GGA-PBEsol gives CuHg2GaSe3S (P1) a calculated E_g of 0.00 eV. rev-vdW-DF2 gives α-N (Pa-3, #205) an average electron effective mass of 1.79 m₀. v2-sregTM predicts that Cu2ScO4 (I41/a, #88) has a DOS within ~0.4 eV of E_F of 0.286 states/eV per atom, a spin polarisation in the vicinity of the Fermi level of 72.75 % and a largest on-site spin moment of 0.306 μB. MACE-MPA-0 (machine-learned potential) predicts that Pd6MnAl (P4/mmm, #123) has a volume of 15.2 Å³ per atom. rev-vdW-DF2 gives VOBr2 (Immm, #71) (AFM stacking of FM (110) layers) a calculated E_g of 0.00 eV. GGA-PBEsol predicts that ScPrSb (I4/mmm, #139) has a net magnetic moment μ of 1.27 μ_B/atom. DD-r²SCANH gives cubic KCdF3 (Pm-3m) a calculated E_g (direct) of 10.04 eV and a median of the optical transition energies of 19.68 eV. r²SCAN gives moncheite (PtTe2) (under biaxial strain of +1% in the (0001) plane) a DOS within ~0.2 eV of E_F of 0.393 states/eV per atom, a strain-induced change in total energy of 2.592 meV per atom and a mean in-plane stress σ_∥ (positive = tensile) of 1.569 GPa. GGA-PBEsol gives RuB (P-6m2) (-1.6% uniaxial strain along [11-20]) a DOS within ~0.2 eV of E_F of 0.262 states/eV per atom, a ⟨v_F⟩ of 6.847 10⁵ m/s, a strain-induced change in total energy of 4.069 meV per atom and a σ_uniaxial (tensile > 0) of -8.221 GPa. r²SCAN predicts that TiNbMo2O6 (R3) (at 10 GPa) has a net magnetic moment μ of 0.29 μ_B/atom. GGA-PBEsol gives Zn2Rh4TiMg (I-4m2, #119) an incompressibility of 188 GPa. GGA-PBEsol gives Al8P5As3 (Pm) a Vickers hardness predicted by an empirical model of 6.549 GPa, an isotropic aggregate V_P of 6.923 km/s, a transverse sound velocity v_t of the polycrystalline aggregate of 3.867 km/s and a Debye temperature from elastic constants of 462.3 K.